Simulation summary

Formula  Space group  Functional  c33 [GPa]  c44 [GPa]  Poisson's ratio ν_H in the Hill approximation  Speed of sound (longitudinal, polycrystalline) [km s⁻¹]  v_t (polycrystal) [km s⁻¹]  Elastic Debye temperature θ_D [K]
trigonal CsPbBiBr6  P312  DFT (PBEsol)  7.46  4.34  0.365  1.709  0.787  75.14
tetragonal Ta5Cr  P4/mmm  DFT (PBEsol)  295.6  27.02  0.403  4.118  1.657  219.1